## ordered SrMg0.5Zn1.5Ag2 (No. 115)
r2SCAN results
Re εr at 633 nm wavelength: -17
imaginary permittivity ε″ at 633 nm: 9.3

## TlHg2PuBr8 (No. 2)
r²SCAN+rVV10 results
valence band effective density of states Nv at 300 K: 1.8e+21 per cm³
energy offset ΔE to the next same-spin valence band: 0.17 eV
ΔE to VB top of opposite spin: 1.20 eV

## barium tetrathiophosphate (No. 166)
r²SCAN+rVV10 results
mean Bader effective charge QB of Ba: 1.54 e
mean Bader effective charge QB of P: 1.77 e
mean Bader effective charge QB of S: -1.02 e

## CrFe2Ni (No. 139)
r²SCAN + spin-orbit coupling results
total spin magnetisation (μ₀M_spin): 0.63 T

## Cs3K2AgBi2 (No. 166)
r²SCAN+rVV10 results
hole effective mass in the ab plane: 2.1 m₀
hole effective mass along c: 0.97 m₀

## AgZnIrF6 (No. 163)
r2SCAN results
F 2p PDOS per atom integrated over occupied states: 5.6
occupied F 2p band center relative to the valence band maximum: -5.42 eV

## Mn2Pd8Al (No. 12)
r2SCAN results
cell volume per atom: 14.8 Å³/atom

## MnAgZn (No. 129)
r2SCAN results
unscreened Drude ħω_p: 5.41 eV
unscreened plasma energy (minimum over polarisation directions): 5.35 eV
lowest bulk plasmon energy: 11.20 eV
negative of the ratio of the real to the imaginary part of the permittivity at 633 nm: 0.62
fraction of incident sunlight absorbed by an opaque specimen: 33 %
light transmittance τv of a 10 nm layer: 35 %